First-principles data

crystal; symmetry; theory; remark; enthalpy of formation [eV per atom]; experimental value
AsS2; Pa-3, #205; r2SCAN+D3(BJ); -; 0.19; -
LuScGe2O7; C2, #5; MACE-MPA-0+D3(BJ) (machine-learned potential); -; -2.83; -
CuCNO; P63mc, #186; r²SCAN; -; -0.19; -
AuAg; P21/m, #11; PBEsol; -; -0.05; Ag0.5Au0.5 (alloy, Fm-3m): formation enthalpy = -0.95 kcal/mol (solid solution)
Mn2Co5; R-3m, #166; PBEsol; -; 0.03; -
In3AlAs2Sb2; P3m1; PET-OMAD-S (machine-learned potential); -; -0.13; -
GdSbSO2; Cm, #8; r²SCAN; doubtful: it includes the strain energy of another functional's geometry; -1.98; -
NaAgC2N2; R-3m, #166; r²SCAN; -; -0.07; -
UPt4B; P6/mmm, #191; MACE-MPA-0 (machine-learned potential); -; -0.53; -
LaCeCu2Si2; P-6m2; LDA; -; -0.55; -
HfZrSn2As2; I-4m2; SevenNet-l3i5 (machine-learned potential); -; -0.61; -
TaRuCu4; F-43m, #216; SCAN+rVV10; -; -0.03; -